Simulation summary

- bare W(110) substrate, ordered monolayer of the sulfonic acid C8H18O3S (R-SO3H → RSO3* + ½ H2, R = octyl), 4.04 molecules per nm², 2 per cell: r2SCAN+rVV10 on rev-vdW-DF2 geometries (remark: this kind of calculation missed its lab check; such changes were mostly too negative) work function change upon coating -3.44 eV
- bare monoclinic HfO2(001), ordered monolayer of the thiol C8H18S (R-SH → RS* + H*, R = octyl, H* on a surface anion), 2.53 molecules per nm², 2 per cell: BEEF-vdW on rev-vdW-DF2 geometries (remark: this kind of calculation missed its lab check; such changes were mostly too negative; includes a rearrangement of the surface) surface-dipole contribution to the work function change on coating (vacuum-level step, no band bending) -0.48 eV
- bare Cu(100) substrate, ordered monolayer of the thiol C12H23F3S (R-SH → RS* + ½ H2, R = 12,12,12-trifluorododecyl), 3.16 molecules per nm², 1 per cell: optB88-vdW on rev-vdW-DF2 geometries (remark: this kind of calculation missed its lab check; without the metal adatoms that real thiolates bind; such changes were mostly too negative; noisy by about 0.05 eV) work function change upon coating -0.71 eV
- hydroxyl-terminated α-Al₂O₃(0001) (bridging OH, 15.3 nm⁻²), ordered monolayer of the aminosilane C6H17NSi (O-H* + R-SiMe2(NMe2) → O-SiMe2R* + HNMe2, R = ethyl), 3.41 molecules per nm², 2 per cell: r2SCAN+rVV10 on rev-vdW-DF2 geometries (remark: this kind of calculation missed its lab check; such changes were mostly too negative) surface-dipole contribution to the work function change on coating (vacuum-level step, no band bending) 0.56 eV
- bare Au(111) substrate, ordered monolayer of the phosphonic acid C12H27O3P (R-PO(OH)2 → RPO3H* + ½ H2, R = dodecyl), 3.43 molecules per nm², 1 per cell: rev-vdW-DF2 (remark: this kind of calculation missed its lab check; such changes were mostly too negative; without the herringbone reconstruction) work function change upon coating -0.81 eV
- bare Mo(110) substrate, ordered monolayer of the carboxylic acid C13H23F3O2 (R-COOH → RCOO* + ½ H2, R = 12,12,12-trifluorododecyl), 4.09 molecules per nm², 2 per cell: BEEF-vdW on rev-vdW-DF2 geometries (remark: this kind of calculation missed its lab check; such changes were mostly too negative; a carboxylate has bent over, and binds through its carbon too) work function change upon coating 0.56 eV
- clean monoclinic WO₃(001), ordered monolayer of the carboxylic acid C7H6O2 (R-COOH → RCOO* + H*, R = phenyl, H* on a surface anion), 3.69 molecules per nm², 2 per cell: BEEF-vdW on rev-vdW-DF2 geometries (remark: this kind of calculation missed its lab check; such changes were mostly too negative; protons moved, so the layer isn't quite the equation's product) surface-dipole contribution to the work function change on coating (vacuum-level step, no band bending) -2.34 eV
- α-cristobalite SiO2(101) with 4.9 single silanols per nm², ordered monolayer of the aminosilane C10H12F5NSi (O-H* + R-SiMe2(NMe2) → O-SiMe2R* + HNMe2, R = pentafluorophenyl), 2.45 molecules per nm², 2 per cell: BEEF-vdW on rev-vdW-DF2 geometries (remark: this kind of calculation missed its lab check; such changes were mostly too negative) surface-dipole contribution to the work function change on coating (vacuum-level step, no band bending) 0.22 eV
- pristine Cu₂O(111), ordered monolayer of the carboxylic acid C3H6O2 (R-COOH → RCOO* + H*, R = ethyl, H* on a surface anion), 4.84 molecules per nm², 3 per cell: rev-vdW-DF2 (remark: this kind of calculation missed its lab check; such changes were mostly too negative; a non-stoichiometric surface may be more stable; not every molecule is bonded to the surface; protons moved, so the layer isn't quite the equation's product; includes a rearrangement of the surface) surface-dipole contribution to the work function change on coating (vacuum-level step, no band bending) -1.17 eV
- bare Ru(0001) substrate, ordered monolayer of the phosphonic acid C12H11O3P (R-PO(OH)2 → RPO3H* + ½ H2, R = biphenyl-4-yl), 3.97 molecules per nm², 2 per cell: r2SCAN+rVV10 on rev-vdW-DF2 geometries (remark: this kind of calculation missed its lab check; such changes were mostly too negative) work function change upon coating -2.71 eV